Computed values

## K₂Ti₂O₅ (C2/m)
DFT-PBEsol results
median optical transition energy: 7.411 eV